OH/Si(111) at 1 ML coverage (one OH atop each surface Si), band of the O-H stretch of OH bonded to Si (9 modes per cell), 1.2 nm² supercell; r2SCAN+rVV10 (remark: an idealized termination); harmonic wavenumber (intensity-weighted mean): 3769 cm-1; anharmonic wavenumber (Morse estimate): 3580 cm-1; harmonic wavenumber with D in place of H: 2744 cm-1
amorphous SiO2 with 4.1 OH per nm², band of the antisymmetric C-H stretch of CH3 bonded to C (5 modes per cell) at the reacting site before the step O-H* + O-Hf(NEtMe)3* → (O)2Hf(NEtMe)2* + HNEtMe (earlier: Hf(NEtMe)4 binds at O-H and loses NEtMe as HNEtMe), 1.5 nm² cell; r2SCAN+rVV10 (remark: such values missed their lab check in r2SCAN+rVV10; one small patch, and a learned potential made the glass); harmonic wavenumber (intensity-weighted mean): 3100 cm-1; anharmonic wavenumber (Morse estimate): 2972 cm-1; harmonic wavenumber with D in place of H: 2295 cm-1
(0001)-oriented β-Si3N4 with 6.0 NH2 and 6.0 NH surface species per nm², gain peak (mostly the N-H stretch of weakly hydrogen-bonded NH bonded to two Si) in the infrared difference spectrum (after less before, reacting groups only, field normal to the surface, 20 cm-1 line width) of the step N-H* + SiH2I2 → N-SiH2I* + HI, 1.5 nm² supercell; r2SCAN+rVV10 (remark: such values missed their lab check in r2SCAN+rVV10; the product may have lower forms); harmonic wavenumber: 3471 cm-1
hydroxylated m-HfO2(-111) surface (OH coverage: 2.3 nm⁻² terminal, 2.3 nm⁻² bridging), band of the O-H stretch of OH bonded to two Hf (one mode per cell) at the reacting site after the step OH* + CF3COOH → O2CCF3* + H2O, 1.3 nm² supercell; r2SCAN+rVV10 (remark: such values missed their lab check in r2SCAN+rVV10; the product may have lower forms); harmonic wavenumber: 3796 cm-1; anharmonic wavenumber (Morse estimate): 3609 cm-1; harmonic wavenumber with D in place of H: 2764 cm-1